* scandium tantalate (C2/c, #15), keeping the YTaO4 lattice: DFT-PBEsol calculated lowest direct bandgap 3.707 eV
* Al1 Bi1 O6 Sc1 Ti1 (R3, #146), (0001) in-plane biaxial strain of +1.6%, no out-of-plane cell relaxation: DFT-PBEsol avg. NN distance rNN 1.994 Å, shortest Bi–X distance (X in the first shell) 2.296 Å, longest Bi bond length in the first coordination shell 2.296 Å
* Ge1 Pd6 Si2 (P-62m, #189), +3% isotropic strain within the (0001) plane: PBE+SOC density of states within about 0.2 eV of the Fermi energy 0.213 states/eV per atom
* S4 V1 W1 (P-6m2, #187): PBE+D3(BJ) mean atomic volume 17.0 Å³ per atom
* Be1 O2 Zn1 (I-42d, #122): DFT-PBE calculated Eg 2.79 eV
* Be1 Cd1 Se1 Te1 (P3m1, #156): DFT-PBEsol mean atomic volume 24.9 Å³ per atom
* Li2TaNbO6 (R3), -2.25% biaxial strain in the (11-20) plane: DFT-PBE calculated lowest direct bandgap 3.609 eV
* Al2 La1 O6 Y1 (Imm2, #44): DFT-PBEsol mean atomic volume 10.5 Å³ per atom
* Al2 B1 N3 (P3m1, #156), at p = 2 GPa: PET-OMat-S (machine-learned potential) mean atomic volume 9.1 Å³ per atom
* Ge6 Si5 Sn1 (C2, #5), -2% isotropic strain within the (010) plane: GFN1-xTB (tight binding) calculated Eg 0.32 eV
* cesium sodium lanthanum chloride (Fm-3m, #225), keeping the Cs2NaInCl6 lattice: LAK calculated lowest direct bandgap 5.845 eV
* As1 P1 Sn1 Zn1 (Pmm2, #25): PET-OMat-S (machine-learned potential) lowest ω_opt(Γ) (< 0 if imaginary) 67.71 cm-1
* As2 Mn2 Pt1 Ru1 (Pmn2_1, #31): MACE-MPA-0 (machine-learned potential) mean atomic volume 15.6 Å³ per atom
* rubidium graphite (P6/mmm, #191), (0001) in-plane biaxial strain of +2%, no out-of-plane cell relaxation: DFT-PBEsol avg. NN distance rNN 1.646 Å, shortest Rb–X distance (X in the first shell) 3.143 Å, longest Rb bond length in the first coordination shell 3.143 Å
* ordered Sn0.25Ge0.5Si0.25O2 (C2, #5): DFT-PBE mh* (harmonic average over directions) 3.232 m₀
* ruthenium monosilicide (P6_3/mmc, #194), starting model isostructural with NiAs: DFT (LDA) mean atomic volume 13.8 Å³ per atom
* ordered Mg0.5Cd0.5SnSe2 (Cmmm, #65): MACE-MPA-0 (machine-learned potential) mean atomic volume 25.2 Å³ per atom
* tantalum nitride (P6_3mc, #186): PW91 DOS(EF) 0.225 states/eV per atom, average electron speed at the Fermi level 2.872 10⁵ m/s
* Al1 Ga1 In1 P3 (P3m1, #156), P3m1 (form 2) before relaxation: SevenNet-0 (machine-learned potential) mean atomic volume 22.6 Å³ per atom
* cobalt monogermanide (Pm-3m, #221): revPBE magnetic moment 0.40 μB/atom
* Cd5 Hg1 S3 Se3 (Cm, #8), +3% isotropic strain within the (001) plane: DFT-PBE average electron effective mass 0.05 m₀
* ordered Sc0.75In0.25N (C2/m, #12), -0.5% isotropic strain within the (001) plane: DFT-PBE unit cell dimension a 10.61 Å, b 3.218 Å, lattice parameter c 5.598 Å, mass density 5.387 g/cm3, avg. NN distance rNN 2.236 Å, shortest N–X distance (X in the first shell) 2.217 Å
* B1 La1 Pd3 (Pm-3m, #221), at p = 4 GPa: DFT-r2SCAN density of states within about 0.2 eV of the Fermi energy 0.814 states/eV per atom, elastic stiffness coefficient c11 207.8 GPa, elastic stiffness coefficient c12 128.6 GPa, elastic stiffness coefficient c44 -35.07 GPa
* SnSi2O6 (C222): DFT-PBE mean atomic volume 16.5 Å³ per atom